Q: What does HSE06-D3(BJ)//r2SCAN+rVV10 give for the etch step (*O)3Si(OH) + H2O(g) → (*O)2Si(OH)2 + *OH (H2O breaking the Si-O back bond) on non-crystalline SiO2 with free OH at an areal density of 1.4 nm⁻² (reaction site: Si, initial bonds to O: 1.62, 1.64, 1.64 and 1.66 Å, bond broken: 1.66 Å, cell area: 1.45 nm²) (remark: one patch of a glass that a learned potential made; one site of one small amorphous model; the surface is metastable, as it has a lower form)?
A: The theoretical initial thin-slab band gap including surface states is 6.90 eV, the highest occupied level of the slab relative to the vacuum level before reaction is -8.95 eV and the slab conduction band minimum (CBM) including surface states, relative to vacuum, before reaction is -2.05 eV.

Task: estimate the HSE06-D3(BJ)//r2SCAN+rVV10 result for the etch step (*Si)2(*SiI)SiI + I2(g) → (*Si)(*SiI)SiI2 + *SiI (I2 breaking the Si-Si back bond) on I/Si(100)-(2×1) with I-Si-Si-I dimers (cell area 1.18 nm²) (remark: a ligand bridges two atoms, which the equation doesn't show; includes the strain of a crowded layer; its k-points omit Γ, so the gap may be too wide).
Answer: theoretical Eg of the thin slab with adsorbed products, surface states included 1.50 eV

Task: estimate the r2SCAN+rVV10 result for the etch step (*N)3Si(OH) + H2O(g) → (*N)2Si(OH)2 + *NH (H2O breaking the Si-N back bond, with a neighbouring group of the surface as the proton's relay) on a-Si3N4 with 4.3 NH2/nm² and 4.3 NH/nm² (fourfold-coordinated Si, initially 1.65 Å from O and 1.74/1.75/1.77 Å from its N neighbors, 1.75 Å bond dissociates, 1.16 nm² simulation cell) (remark: one patch of a glass that a learned potential made; one site of one small amorphous model; the surface is metastable, as it has a lower form).
Answer: theoretical initial thin-slab band gap including surface states 3.82 eV